Calculated properties

Compound  Case  Functional  Shortest F_ads–Al_surf bond distance [Å]  Shortest H_ads–O_surf bond distance [Å]
HF on clean α-Al2O3(0001)  coverage 0.73 per nm², reacted: split into F (on Al) and H (on O), 1 F-H bond opened  r²SCAN+rVV10  1.66  0.97